Task: estimate the r2SCAN+rVV10 result for Cs2Bi2MnS5 [Pnma].
Answer: density 5.01 g/cm³, energy above competing phases 1 meV/atom and cohesive energy 3.54 eV/atom

Q: What does r2SCAN+rVV10 give for Hf3Bi [P-3m1]?
A: The density is 12.66 g/cm³, the energy above competing phases is 165 meV/atom, the cohesive energy is 5.67 eV/atom and the states at Fermi level is 0.62 per eV per atom.

Q: What does r2SCAN+D4 give for (P4N4Br8)(BrCl)2 [P-1]?
A: The density is 3.18 g/cm³ and the energy above competing phases is 91 meV/atom.

Q: What does r2SCAN+D4 give for SiAsH5 [Cmc21]?
A: The density is 1.72 g/cm³ and the energy above competing phases is 73 meV/atom.

Task: estimate the DFT-PBEsol result for Zr2TiNi9 [R-3m].
Answer: density 8.62 g/cm³ and states at Fermi level 0.34 per eV per atom

Q: What does DFT-r2SCAN give for CaSn2P2 [R-3m]?
A: The density is 4.58 g/cm³, the energy above competing phases is -17 meV/atom, the cohesive energy is 3.67 eV/atom and the states at Fermi level is 0.071 per eV per atom.

Task: estimate the DFT-r2SCAN result for LiTlF4 [Cmmm].
Answer: density 6.14 g/cm³, energy above competing phases 55 meV/atom and cohesive energy 3.57 eV/atom

Task: estimate the r2SCAN+rVV10 result for BaPdS2 [Cmcm].
Answer: density 5.05 g/cm³, energy above competing phases 15 meV/atom and cohesive energy 4.65 eV/atom